r2SCAN + spin-orbit coupling gives ordered RbSe0.5S1.5 in C2/c, monoclinic a SOC-induced valence-band spin splitting of 0.00 meV, a valence-band spin-splitting coefficient α of 0.00 eV Å, a conduction band spin-splitting energy of 0.00 meV and a coefficient α of the linear-in-k spin splitting in the conduction band of 0.00 eV Å. Experiment gives NiSO4 (Cmcm) a Curie-Weiss temperature of -79 K (Curie-Weiss fit to paramagnetic susceptibility). r2SCAN+U predicts that NiSO4 (nickel sulfate) in Pmn2_1, orthorhombic has a Weiss temperature θW of -49 K. r2SCAN+U predicts that NaLiMn(CO3)(PO4) in P2_1, monoclinic has an average Bader volume of Na of 8.6 Å^3, an average Bader volume of Li of 3.4 Å^3, an average Bader volume of Mn of 8.3 Å^3, an average Bader volume of C of 3.4 Å^3, an average Bader volume of P of 2.8 Å^3 and an average Bader volume of O of 16.2 Å^3. r2SCAN shifted to the HSE06 gap predicts that Li8ThO6 in R-3, rhombohedral has a threshold energy for direct absorption of 1 per micrometer of 6.36 eV, a calculated absorption onset energy minus bandgap of 0.32 eV, a threshold energy for direct absorption of 10 per micrometer of 7.03 eV, a direct optical absorption coefficient α at λ = 589 nm of 0.00 per μm and an ideal PCE at 0.5 μm absorber thickness (direct transitions only) of 0.0 %. Measurements on K2S2O5 (P21/m) find a formation enthalpy of -362.6 kcal/mol, or -1.747 eV/atom (298 K). DFT-r2SCAN gives K2S2O5 in P2_1/m, monoclinic a ΔHf of -1.69 eV atom⁻¹. DFT-r2SCAN predicts that LaAu2In2 in P4/nmm, tetragonal has a ΔHf of -0.68 eV atom⁻¹. DFT-r2SCAN gives MnCo5Ga4 in P4/mmm, tetragonal a resistivity × MFP, worst axis of 40.4 ×10⁻¹⁶ Ω m² and a spin polarization of the current of 3 %. r2SCAN+rVV10 gives Tl3GdP2S8 in P21 an absolute local spin moment on Gd including SOC of 6.95 Bohr magnetons and a total ms (with SOC) of 6.97 μB per formula unit. r2SCAN + spin-orbit coupling gives CaBi6V4O20 in P-1, triclinic a r2SCAN band gap with spin-orbit coupling of 2.94 eV. r2SCAN+rVV10 predicts that Sr3TeS2 in P-3m1, trigonal has an electron DOS effective mass of 1.0 m₀, an effective density of states in the conduction band at 300 K of 2.5e+19 per cm³, a gap to the next-higher conduction band of 1.53 eV, a hole eff. mass of 1.0 m₀, an effective hole mass for density of states calculations of 1.8 m₀ and an effective valence band density of states (300 K) of 6.2e+19 per cm³. DFT-r2SCAN gives V12Au3Al in Pmmm, orthorhombic a distance between nearest vanadium atoms of 2.37 Å, a closest V–Al contact distance of 2.68 Å and a closest V–Au contact distance of 2.71 Å. r2SCAN + spin-orbit coupling predicts that Cs2KGaCl6 in Fm-3m has a valence-band spin-orbit splitting ΔSO of 0.066 eV, a SOC-induced valence-band spin splitting of 0.00 meV, a valence-band spin-splitting coefficient α of 0.00 eV Å, a conduction band spin-splitting energy of 0.00 meV and a coefficient α of the linear-in-k spin splitting in the conduction band of 0.00 eV Å.